Calculated properties

With rev-vdW-DF2//r²SCAN+rVV10, we obtain for the reaction Hf(HCOO)2* + F* + HCOOH(g) → Hf(HCOO)3* + HF(g) at a top Hf atom (originally bonded to 5 F and 1 O) on amorphous HfO₂ with 6.7 F/nm² (periodic surface cell, 1.19 nm² in area) (remark: not checked against measurements; a state may be metastable; one patch of a glass that a learned potential made; the surface is metastable, as it has a lower form) a reaction energy of the ligand's uptake of 0.15 eV. Calculations on the reaction Zn* + N2H4(g) → Zn(N2H4)* at a top Zn atom (originally bonded to 4 Cl) on δ-ZnCl2(100) (1.82 nm² cell) with r²SCAN+rVV10 (remark: not checked against measurements) yield a reaction energy of the ligand's uptake of -0.93 eV. With RPBE//r²SCAN+rVV10, we obtain for the reaction Si* + Htfac(g) → Si(tfac)* + H* (on O) (tfac = trifluoroacetylacetonate) at a top Si atom (originally bonded to 4 O) on amorphous SiO2 with 1.4 free OH per nm² (1.45 nm² cell) (remark: not checked against measurements; one patch of a glass that a learned potential made; the site is in a strained three-membered ring; the surface is metastable, as it has a lower form) a reaction energy of the ligand's uptake of -0.15 eV. Calculations on the reaction Al(OCH3)2* + F* + CH3OH(g) → Al(OCH3)3* + HF(g) at a top Al atom (originally bonded to 4 F and 2 O) on amorphous AlOF (in a rebuilt form of the surface, 1.39 nm² cell) with ωB97M-V//r²SCAN+rVV10 (remark: not checked against measurements; one site of one small amorphous model) yield a reaction energy of the ligand's uptake of 0.28 eV.